Compound  Case  Method  Remark  VBM shift upon doping, with host-core alignment [eV]  Bloch spectral weight of the VB edge [%]  Percentage contribution of titanium to the valence band maximum (VBM) [%]  Valence band edge spin splitting (minority minus majority) [eV]  Doping-induced conduction band edge shift (aligned at the host cores) [eV]  Conduction-band-edge spectral weight after doping [%]
titanium-doped Zn2SnO4 (P4122) with Ti substituting on 3.12% of Zn sites (7.7×10²⁰ cm⁻³)  periodic neutral impurity centers, 6 O in the first coordination shell, pristine r2SCAN lattice vectors, non-SOC calculation  DFT (r2SCAN)  not checked against measurements  -0.024  90  0.0  0.000  -0.010  98